Calculated properties

According to r²SCAN, the (110) surface of RhCo2Ni2Al5 [P4/mmm] (8.1 Å film) has a computed band gap of 0.00 eV.
At the HSE level, Ta3Mo(100) surface [Pmma, orthorhombic] (t_film = 11.5 Å) shows a computed band gap of 0.00 eV.
At the PBEsol+D3(BJ) level, Ga3Bi [P63/mmc, hexagonal] shows a computed band gap of 0.00 eV.
According to HISS, the (100) surface of Rb2N3I [P4/mbm] (12.4 Å film) has a computed band gap of 5.32 eV.
According to LDA (VWN), Ca2BiAs(110) surface [P4/mmm, tetragonal] (t_film = 12.5 Å) has a computed band gap of 0.00 eV.
According to N12-SX, a (110) film of K2NiO2 (about 11 Å thick) has a computed band gap of 3.79 eV.
According to HSE, ScZrP2(110) surface [P4/mmm, tetragonal] (t_film = 10.5 Å) has a computed band gap of 0.00 eV.
According to LDA, Cs2CaF4(001) surface [I4/mmm, tetragonal] (t_film = 7.4 Å) has a computed band gap of 5.20 eV.
According to r²SCAN, the (11-20) surface of BaCa2Br6 [P-31m] (7.4 Å film) has a computed band gap of 5.12 eV.
According to HSE, Hf2PtNiSi2 [R3m] has a computed band gap of 1.19 eV.
According to mTASK, a two-dimensional crystal of LaOAt [P4/nmm, tetragonal] (2-layer slab) has a computed band gap of 4.57 eV.
According to HSE, tetragonal potassium tetrahydroborate(001) surface (t_film = 9.8 Å) has a computed band gap of 6.92 eV.
According to GGA-PBEsol, Ta2Mo3(101) surface [P4/mmm, tetragonal] (t_film = 12.5 Å) has a computed band gap of 0.00 eV.
At the HISS+SOC level, IrAsTe(001) surface [P21/c, monoclinic] (t_film = 12.4 Å) shows a computed band gap of 0.89 eV.
At the HSE level, La5P4S [I4/mmm] shows a computed band gap of 0.00 eV.
At the vdW-DF-cx level, chromium dibromide(001) surface [P42/mnm, tetragonal] (t_film = 9.4 Å) shows a computed band gap of 0.00 eV.
At the HISS level, BaMo3Se3(0001) surface [P63/m, hexagonal] (t_film = 11.2 Å) shows a computed band gap of 0.00 eV.
At the HSE level, TiNb5Ni9 [Cm] shows a computed band gap of 0.00 eV.
At the PBEsol+U level, LiCuAlGaSe4 [I-4, tetragonal] shows a computed band gap of 1.20 eV.
At the r2SCAN+rVV10 level, LaTiNi2Ge2(11-20) surface [P-3m1, trigonal] (t_film = 8.2 Å) shows a computed band gap of 0.00 eV.
According to HISS, Pt2Ni8Ga [C2/m, monoclinic] has a computed band gap of 0.00 eV.
At the evGW0@r2SCAN level, BaAu2SnSe4 [I222, orthorhombic] shows a computed band gap of 1.92 eV.
According to HISS, a (110) film of ZrTiCu (about 9 Å thick, with Au for the outermost Cu) has a computed band gap of 0.00 eV.
According to vdW-DF2, PbSnTe2(11-20) surface [R3m, rhombohedral] (t_film = 4.4 Å) has a computed band gap of 0.81 eV.